First-principles data

At the r2SCAN meta-GGA level, Ga2La8Ge (No. 12) shows a stiffness coefficient c11 of 50.7 GPa, a stiffness coefficient c12 of 23.5 GPa, a stiffness coefficient c13 of 28.0 GPa, a stiffness coefficient c22 of 68.6 GPa, a stiffness coefficient c23 of 42.0 GPa and a stiffness coefficient c33 of 50.1 GPa. According to r2SCAN meta-GGA, Al2Ga5Mg5 (No. 12) has a stiffness coefficient c46 of 2.2 GPa. According to r2SCAN meta-GGA, Cu3TeO3Cl3 (No. 2) has a stiffness coefficient c44 of 16.4 GPa, a stiffness coefficient c55 of 13.6 GPa, a stiffness coefficient c66 of 16.2 GPa, a stiffness coefficient c14 of 2.2 GPa, a stiffness coefficient c15 of 3.2 GPa and a stiffness coefficient c16 of 11.2 GPa. According to r2SCAN+rVV10, Ge2SiAs3 (C2/m) has a stiffness coefficient c46 of 17.4 GPa. According to r2SCAN meta-GGA, Sn3AgBa2 (No. 69) has a stiffness coefficient c11 of 88.7 GPa, a stiffness coefficient c12 of 17.0 GPa, a stiffness coefficient c13 of 35.5 GPa, a stiffness coefficient c22 of 52.9 GPa, a stiffness coefficient c23 of 15.4 GPa and a stiffness coefficient c33 of 95.5 GPa. According to r2SCAN meta-GGA, Au2PtMgO4 (No. 10) has a stiffness coefficient c46 of -3.0 GPa. According to r2SCAN meta-GGA, Zn9Ag2Pd (No. 2) has a stiffness coefficient c44 of 34.5 GPa, a stiffness coefficient c55 of 45.1 GPa, a stiffness coefficient c66 of 40.7 GPa, a stiffness coefficient c14 of 1.4 GPa, a stiffness coefficient c15 of -6.3 GPa and a stiffness coefficient c16 of 2.5 GPa. According to r2SCAN meta-GGA, CrSi2 (No. 70) has a stiffness coefficient c11 of 498 GPa, a stiffness coefficient c12 of 58.0 GPa, a stiffness coefficient c13 of 134 GPa, a stiffness coefficient c22 of 368 GPa, a stiffness coefficient c23 of 171 GPa and a stiffness coefficient c33 of 364 GPa.